Compound; Space group; Functional; Result
Ga3PNSb; #156; PBEsol; "mass density 5.314 g/cc; average distance from each atom to its closest neighbor 2.211 Å; lattice parameter along the a axis 3.761 Å; unit-cell edge length c 9.589 Å; average distance from the N site to its 4 nearest neighbors 2.149 Å"
Cd2CoPtN; #123; r2SCAN; "mass density 10.81 g/cc; average distance from each atom to its closest neighbor 2.205 Å; lattice parameter along the a axis 4.720 Å; unit-cell edge length c 3.399 Å; average distance from the Cd site to its 2 nearest neighbors 2.360 Å"